Calculated properties

bilayer α-In<sub>2</sub>Se<sub>3</sub> (tetrahedral sides facing each other) sliding from AcBbA BcCaB to AcBbA CaAbC stacking, biaxially strained by +1%, stacking written from the bottom layer up, anion sites capitalized by LDA (remark: not checked against measurements; a layer's own planes slip at some shifts, so it may keep its form only by symmetry; the LDA lacks long-range dispersion) -> interlayer adhesion energy 10.32 meV/Å²
1L PtSe<sub>2</sub> sliding on 1L HfSe<sub>2</sub> in parallel orientation from AbC-AbC to AbC-BcA stacking, sites labeled bottom to top, uppercase for anions and lowercase for cations, strained to the same lattice parameter by LDA (remark: not checked against measurements; the LDA lacks long-range dispersion) -> interlayer binding energy (in AbC AbC stacking) 15.46 meV/Å²
parallel-aligned WS<sub>2</sub> bilayer undergoing in-plane interlayer translation from AbA BcB to AbA CaC registry, stacking notation starts at the bottom, capitals mark anions by rev-vdW-DF2 (remark: not checked against measurements; sensitive to the choice of valence shells) -> interlayer adhesion energy 22.25 meV/Å², potential energy barrier for sliding one layer over the other 15.34 meV per unit cell, area-normalized sliding barrier 1.762 meV/Å², maximum interlayer shear stress 488 MPa
a parallel bilayer of CdBr2 on InSe sliding from AbbA BcA to AbbA CaB stacking, sites lettered from the bottom, anions in capitals, strained to a common lattice by optB86b-vdW (remark: not checked against measurements; sensitive to the choice of valence shells) -> interlayer binding energy (in AbbA CaB stacking) 16.82 meV/Å², sliding barrier (out of AbbA CaB stacking) 16.37 meV per unit cell, sliding barrier per area (out of AbbA CaB stacking) 1.180 meV/Å², sliding barrier (out of AbbA BcA stacking) 15.86 meV per unit cell, peak interlayer shear stress (out of AbbA CaB stacking) 263 MPa